According to rev-vdW-DF2, the neutral point defect V_Pt in As1 Pt1 (P-3m1) (36-atom simulation cell, As-rich chemical potentials) (remark: doubtful: it includes the strain energy of another functional's geometry) has a formation enthalpy of 1.56 eV. At the GGA-PBEsol level, the neutral point defect W_Ta (next to 8 Ta) in Ta7 W5 (Cmmm) (24-atom simulation cell, W-rich chemical potentials) shows a formation enthalpy of -0.33 eV. At the GGA-PBEsol level, the neutral point defect V_Al in Al3 Au1 Zr2 (R-3m) (relative to the pure elements, supercell of 48 atoms) shows a formation enthalpy of 2.68 eV. According to GGA-PBEsol, the neutral point defect V_Zr in Hf3 N1 Zr1 (Pm-3m) (relative to the pure elements, supercell of 35 atoms) has a formation enthalpy of 2.80 eV. According to r2SCAN+D4, the neutral point defect V_As (site 3 of 6) in As6 Ga1 In6 N1 (Cm) (relative to the pure elements, supercell of 42 atoms) (remark: doubtful) has a formation enthalpy of 2.45 eV. At the r2SCAN+D3(BJ) level, the neutral point defect V_S (site 4 of 6) in Mo1 S6 Te2 W3 (P3m1) (relative to the pure elements, supercell of 36 atoms) shows a formation enthalpy of 3.86 eV. According to r2SCAN+D3(BJ)-ATM, the neutral point defect Pd_Mo in Mo1 Pd5 (Cmmm) (36-atom simulation cell, Mo-rich chemical potentials) has a formation enthalpy of -0.24 eV. According to HSE, the neutral point defect Nb_Pd (site 2 of 4) in Hf2 Nb1 Pd9 (P4/mmm) (relative to the pure elements, supercell of 24 atoms) (remark: doubtful: it includes the strain energy of another functional's geometry) has a formation enthalpy of 2.19 eV. At the MS1 level, the neutral point defect V_Al (site 5 of 5) in Al5 As4 N1 (Cm) (relative to the pure elements, supercell of 50 atoms) (remark: doubtful: it includes the strain energy of another functional's geometry) shows a formation enthalpy of 2.79 eV. At the WC level, the neutral point defect V_Cu in Cl4 Cu1 In1 (I-4) (relative to the pure elements, supercell of 30 atoms) shows a formation enthalpy of 0.48 eV. According to r2SCAN+SOC, the neutral point defect Sc_Ga (next to 8 Ga and 4 Hf) in Ga6 Hf1 Sc1 (P4/mmm) (relative to the pure elements, supercell of 32 atoms) (remark: doubtful) has a formation enthalpy of -0.34 eV. At the GGA-PBEsol level, the neutral point defect Y_Ni in Ni1 Pb3 Y5 (P63/mcm) (relative to the pure elements, supercell of 36 atoms) shows a formation enthalpy of 1.76 eV.